Relaxed structures from a DFT study of these cases:
- the Mn-H pair (Mn on Cu's site and interstitial H) in CuAl2 (I4/mcm); θ phase structure, 96-site supercell
- Mn on Cu's site in CuAl2 (I4/mcm); θ phase structure, 96-site supercell
- interstitial H in CuAl2 (I4/mcm); θ phase structure, 96-site supercell

They can include metastable forms, forms that only their symmetry keeps from distorting, and reference structures, such as a clean host or a free molecule. Many lattices were held, and may come from another functional. Learned potentials proposed many of the starting structures, and made any amorphous part.

A supercell with Mn in place of Cu and interstitial H (64 Al, 31 Cu, 1 H and 1 Mn atoms, net moment 3.2 μB), relaxed in r2SCAN:
97
Lattice="0 -11.9845 0 11.9845 0 0 -5.9923 -5.9923 9.5887" pbc="T T T"
Al 3.944 -11.015 0
Al 5.032 -8.037 -0.001
Al 2.043 -6.959 0.001
Al 9.957 -5.043 0.018
Al 7.126 -4.121 0.042
Al 11.041 -2.027 0.006
Al 4.827 -1.827 0.012
Al 8.039 -0.944 0.008
Cu 0.028 -11.957 1.192
Cu 5.987 -11.972 1.21
Cu 2.997 -8.993 1.195
Cu 8.983 -8.986 1.192
Cu 0.017 -6.019 1.201
Cu 5.966 -6.003 1.204
Cu 3.004 -3.01 1.207
Mn 9.009 -2.983 1.222
Al 9.96 -12.926 2.395
Al 2.054 -11.025 2.396
Al 8.025 -11.017 2.405
Al -0.965 -9.949 2.393
Al 5.035 -9.941 2.397
Al 0.97 -8.037 2.398
Al 6.939 -8.031 2.397
Al 3.949 -6.956 2.397
Al 9.948 -6.96 2.402
Al 2.041 -5.041 2.402
Al 8.038 -5.042 2.444
Al -0.935 -3.957 2.398
Al 0.972 -2.035 2.402
Al 6.954 -2.038 2.436
Al 3.948 -12.936 2.453
Al 5.027 -3.964 2.453
Cu 0.003 -11.994 3.582
Cu 6.007 -11.982 3.61
Cu 3.003 -8.988 3.591
Cu 8.98 -8.988 3.588
Cu -0.006 -5.994 3.589
Cu 5.993 -5.993 3.605
Cu 2.988 -3.002 3.613
Cu 9.002 -2.991 3.637
Al -0.947 -14.025 4.814
Al 5.044 -14.027 4.809
Al 2.051 -12.926 4.801
Al 8.035 -12.934 4.828
Al -2.05 -11.044 4.77
Al 3.956 -11.033 4.781
Al 0.954 -9.947 4.761
Al 6.929 -9.936 4.799
Al -0.948 -8.043 4.78
Al 5.044 -8.034 4.778
Al 2.049 -6.937 4.767
Al 8.035 -6.938 4.788
Al 3.939 -5.054 4.813
Al -2.034 -5.038 4.816
Al 6.949 -3.956 4.83
Al 0.944 -3.949 4.787
Cu -2.992 -14.981 6.01
Cu 2.99 -14.981 5.998
Cu -0.006 -11.993 5.975
Cu 5.99 -11.985 6.005
Cu -3.016 -8.993 5.972
Cu 3.008 -8.987 5.976
Cu 0.005 -5.981 5.98
Cu 5.995 -5.996 5.998
Al 2.027 -11.019 7.141
Al -0.959 -9.945 7.128
Al 0.957 -8.028 7.113
Al -2.044 -6.945 7.144
Al -0.945 -15.939 7.211
Al 5.04 -15.932 7.184
Al 0.937 -14.029 7.185
Al 6.947 -14.019 7.212
Al -2.038 -12.936 7.207
Al 3.939 -12.924 7.198
Al -3.946 -11.044 7.183
Al 5.033 -9.945 7.179
Al 6.936 -8.04 7.197
Al 3.955 -6.947 7.171
Al -3.946 -5.05 7.208
Al 2.044 -5.046 7.192
Cu -2.997 -14.985 8.389
Cu 2.99 -14.979 8.382
Cu -0.001 -11.968 8.382
Cu 5.982 -11.98 8.398
Cu -2.994 -9.001 8.372
Cu 2.986 -8.976 8.37
Cu 0.013 -6.006 8.383
Cu 5.986 -5.987 8.389
H -0.085 -9.033 9.438
Al 3.955 -17.01 9.577
Al -5.035 -15.922 9.585
Al 0.951 -15.936 9.581
Al 5.035 -14.03 9.581
Al 2.035 -12.957 9.578
Al -2.062 -11.05 9.578
Al -5.027 -9.954 9.582
Al -3.961 -6.944 9.58

A supercell with Mn in place of Cu and interstitial H (64 Al, 31 Cu, 1 H and 1 Mn atoms, net moment 3.4 μB), relaxed in r2SCAN:
97
Lattice="0 -11.9845 0 11.9845 0 0 -5.9923 -5.9923 9.5887" pbc="T T T"
Al 3.942 -11.024 0.007
Al 6.952 -9.947 0.012
Al 5.028 -8.037 0.012
Al 2.044 -6.953 0
Al 8.033 -6.956 0.003
Al 6.939 -3.961 0.004
Al 8.023 -0.947 0.006
Cu 0.027 -11.952 1.183
Cu 5.971 -11.967 1.207
Cu 2.993 -8.985 1.206
Cu 8.992 -8.994 1.208
Cu 0.014 -6.027 1.18
Cu 5.973 -6.012 1.205
Cu 3.014 -2.995 1.179
Mn 8.98 -2.992 1.189
Al -0.952 -3.981 2.317
Al 0.986 -2.021 2.334
Al 3.952 -12.94 2.397
Al 9.969 -12.939 2.373
Al 2.049 -11.02 2.395
Al 8.036 -11.03 2.409
Al -0.95 -9.948 2.405
Al 5.025 -9.942 2.398
Al 0.955 -8.037 2.401
Al 6.955 -8.029 2.402
Al 9.948 -6.963 2.402
Al 3.932 -6.94 2.397
Al 2.024 -5.022 2.379
Al 8.025 -5.047 2.389
Al 5.025 -3.956 2.408
Al 6.94 -2.036 2.397
Cu 0.013 -12.003 3.587
Cu 6.001 -11.986 3.595
Cu 2.997 -8.981 3.598
Cu 8.987 -8.994 3.603
Cu -0.02 -5.981 3.586
Cu 5.989 -5.987 3.593
Cu 2.987 -2.987 3.591
Cu 8.996 -3.007 3.61
H -0.035 -3.01 4.407
Al 5.046 -14.03 4.788
Al 2.066 -12.912 4.796
Al 8.023 -12.937 4.815
Al -2.042 -11.03 4.79
Al 3.955 -11.029 4.779
Al 0.949 -9.944 4.775
Al 6.932 -9.934 4.798
Al -0.944 -8.04 4.798
Al 5.045 -8.036 4.774
Al 2.038 -6.947 4.778
Al 8.027 -6.948 4.789
Al -2.063 -5.062 4.808
Al 3.949 -5.05 4.801
Al 6.944 -3.956 4.81
Al -1.129 -13.845 4.875
Al 1.118 -4.113 4.852
Cu -2.995 -14.994 6.007
Cu 2.993 -14.969 6.002
Cu 0.011 -11.985 6.003
Cu 5.989 -11.99 5.989
Cu -2.995 -8.992 5.989
Cu 2.993 -8.983 5.981
Cu -0.011 -5.981 6.001
Cu 5.99 -5.995 5.988
Al -0.949 -15.931 7.243
Al 5.049 -15.924 7.182
Al 0.943 -14.034 7.227
Al 6.942 -14.03 7.205
Al 3.946 -12.931 7.195
Al -3.951 -11.037 7.179
Al 2.038 -11.027 7.172
Al 5.033 -9.951 7.167
Al -0.938 -9.939 7.193
Al 0.949 -8.026 7.173
Al 6.941 -8.034 7.189
Al 3.96 -6.951 7.169
Al -2.05 -6.935 7.181
Al -3.955 -5.042 7.205
Al -2.057 -12.916 7.268
Al 2.061 -5.063 7.253
Cu -3.002 -14.983 8.399
Cu 3.003 -14.98 8.399
Cu 0.012 -11.978 8.404
Cu 5.987 -11.983 8.381
Cu -2.991 -8.989 8.374
Cu 2.992 -8.988 8.361
Cu -0.003 -6.001 8.403
Cu 5.987 -5.99 8.382
Al 3.961 -17.013 9.582
Al -5.031 -15.925 9.584
Al 5.037 -14.032 9.581
Al -2.041 -11.03 9.584
Al 3.947 -11.043 9.573
Al -5.025 -9.951 9.56
Al -0.958 -8.027 9.573
Al 5.045 -8.025 9.577
Al -3.938 -6.937 9.56

A supercell with Mn in place of Cu and interstitial H (64 Al, 31 Cu, 1 H and 1 Mn atoms, net moment 2.6 μB), relaxed in r2SCAN:
97
Lattice="0 -11.9845 0 11.9845 0 0 -5.9923 -5.9923 9.5887" pbc="T T T"
Al 3.95 -11.023 -0.001
Al 0.967 -9.95 0.006
Al 5.042 -8.027 0.008
Al 3.955 -5.039 0
Al 11.004 -2.066 0.023
Al 2.04 -0.952 0
Al 8.039 -0.978 0.021
H 8.412 -4.535 0.842
Cu 0.007 -11.98 1.205
Cu 5.979 -11.958 1.194
Cu 3.004 -8.994 1.196
Cu 8.996 -8.998 1.2
Cu 0.029 -6.019 1.189
Cu 5.993 -5.997 1.213
Mn 8.958 -3.066 1.179
Cu 2.989 -3.002 1.203
Al 9.921 -12.979 2.367
Al 3.943 -12.932 2.407
Al 2.04 -11.028 2.392
Al 8.04 -11.028 2.404
Al -0.948 -9.945 2.403
Al 5.038 -9.937 2.394
Al 0.966 -8.04 2.388
Al 6.949 -8.029 2.407
Al 3.948 -6.954 2.395
Al 9.947 -6.955 2.391
Al 2.043 -5.043 2.403
Al 5.027 -3.952 2.414
Al -0.953 -3.94 2.371
Al 0.96 -2.04 2.408
Al 6.952 -2.043 2.374
Al 8.025 -5.076 2.56
Cu -0.014 -11.998 3.593
Cu 6.004 -11.994 3.582
Cu 2.998 -8.994 3.59
Cu 8.992 -8.987 3.6
Cu -0.012 -5.988 3.585
Cu 5.973 -5.985 3.616
Cu 2.991 -2.996 3.601
Cu 8.982 -3.002 3.622
Al -0.955 -14.019 4.815
Al 5.038 -14.027 4.781
Al 2.041 -12.93 4.801
Al 8.035 -12.94 4.808
Al -2.044 -11.037 4.789
Al 3.951 -11.044 4.768
Al 0.946 -9.946 4.77
Al 6.941 -9.941 4.794
Al -0.942 -8.04 4.795
Al 5.046 -8.039 4.779
Al 8.025 -6.952 4.813
Al 2.038 -6.939 4.766
Al -2.036 -5.043 4.821
Al 3.934 -5.047 4.812
Al 0.945 -3.947 4.786
Al 6.924 -3.941 4.863
Cu -2.99 -14.979 6.001
Cu 2.995 -14.977 5.992
Cu 0.001 -11.975 5.998
Cu 5.996 -11.996 5.977
Cu -2.997 -8.987 5.995
Cu 2.994 -8.986 5.969
Cu 0 -5.986 5.987
Cu 5.988 -5.999 6.012
Al 5.049 -9.948 7.138
Al -0.94 -15.927 7.209
Al 5.044 -15.935 7.195
Al 0.949 -14.025 7.191
Al 6.947 -14.039 7.206
Al -2.025 -12.932 7.215
Al 3.961 -12.936 7.188
Al -3.93 -11.046 7.174
Al 2.045 -11.027 7.174
Al -0.958 -9.94 7.189
Al 0.948 -8.021 7.156
Al 6.935 -8.038 7.206
Al -2.053 -6.93 7.177
Al 3.951 -6.942 7.169
Al -3.957 -5.047 7.221
Al 2.041 -5.037 7.192
Cu 2.995 -8.976 8.337
Cu -2.988 -14.985 8.388
Cu 3.002 -14.981 8.387
Cu 0.032 -11.961 8.409
Cu 6.025 -11.992 8.371
Cu -3.008 -8.992 8.387
Cu 0.011 -5.991 8.388
Cu 5.975 -6.008 8.409
Al 4.048 -11.027 9.534
Al 3.947 -17.024 9.587
Al 0.956 -15.928 9.584
Al 5.049 -14.033 9.577
Al -3.929 -12.951 9.587
Al 2.065 -12.956 9.581
Al -5.026 -9.952 9.573
Al 0.839 -9.835 9.555
Al -1.031 -7.96 9.578
